First-principles data

Crystal; System; Method; Remark; Result
(101) surface of α-cristobalite SiO2 with a single-silanol density of 4.9 nm⁻²; "Si atom (in Cl3H2HfO3Si; bonded to O and 3 Cl) of the adsorbed product of the step Hf-O-H* + SiCl4 → Hf-O-SiCl3* + HCl (earlier: HfCl4 binds at O-H and loses Cl as HCl, then H2O replaces the grafted group's Cl with OH, releasing HCl (three times)), surface coverage 0.61 nm⁻²"; r2SCAN on r2SCAN+rVV10 geometries; the product may have lower forms; "ground-state Bader charge of Si 2.99 e; atoms-in-molecules (AIM) charge on Si with the core vacancy present and its charge counted 2.66 e; extra electrons in the adsorbate's Bader volumes with the core hole relative to the ground state (overestimate of charge transfer) 0.09"
clean Si(100)-p(2×2) with buckled dimers; "surface Si atom (bonded to 3 Si, and to Br of the adsorbate; 0.2 Å below the adsorbate-free surface's top heavy atom) beside reacted TiBr4 (split into Br3Ti (on Si) and Br (on Si)), surface coverage 0.85 nm⁻²"; r2SCAN on r2SCAN+rVV10 geometries; other products may be lower; "ground-state Bader charge of Si 0.53 e; atoms-in-molecules (AIM) charge on Si with the core vacancy present and its charge counted -0.65 e"